DFT results

Within r2SCAN, LuNb3O6 (R-3) is found to have a volume of 14.3 Å3/atom.